DFT results

formula, space group, theory, remark, mean Fermi speed [10⁵ m/s]
CuAuSr2, R3m, DFT-LDA, doubtful, 4.562